Simulation summary

hybrid DFT (HSE06) gives rhombohedral Fe6O12Te (No. 148) a theoretical minimum vertical gap between the valence and conduction bands of 3.36 eV.
DFT (r2SCAN) predicts that monoclinic O3ScSi (No. 14) has a theoretical minimum vertical gap between the valence and conduction bands of 3.80 eV.
hybrid DFT (HSE06) predicts that trigonal Al2MgSe4 (No. 164) has a theoretical minimum vertical gap between the valence and conduction bands of 2.09 eV and a theoretical energy gap including spin-orbit interaction of 1.95 eV.
r2SCAN+U predicts that monoclinic Fe3O4 (No. 12) has a theoretical minimum vertical gap between the valence and conduction bands of 0.62 eV.
r2SCAN+U+rVV10 predicts that monoclinic BiCoGaO6 (No. 4) has a theoretical minimum vertical gap between the valence and conduction bands of 0.53 eV.
HSE06+D3 gives monoclinic C2Cl2N4 (No. 14) a theoretical minimum vertical gap between the valence and conduction bands of 3.00 eV, a theoretical density of 1.94 g/cm3 and an energy relative to competing phases of 489 meV per atom.
hybrid DFT (HSE06) predicts that orthorhombic Te2Th (No. 62) has a theoretical minimum vertical gap between the valence and conduction bands of 0.52 eV.
r2SCAN+U predicts that Fe3TiO6 (Cm) has a theoretical minimum vertical gap between the valence and conduction bands of 0.66 eV.
DFT (r2SCAN) predicts that Nd2Se3 (Pnma) (no spin) (remark: 4f levels left out) has a theoretical minimum vertical gap between the valence and conduction bands of 0.80 eV. As measured, Nd2Se3 (I-43d) has a band gap of 1.6 eV.
r2SCAN+U gives rhombohedral MoNiO3 (No. 161) a theoretical minimum vertical gap between the valence and conduction bands of 0.69 eV.
hybrid DFT (HSE06) gives TlAcS2 (P4/mmm) a theoretical minimum vertical gap between the valence and conduction bands of 0.50 eV.
r2SCAN+rVV10 gives monoclinic Br7IrPt (No. 14) a theoretical minimum vertical gap between the valence and conduction bands of 1.28 eV.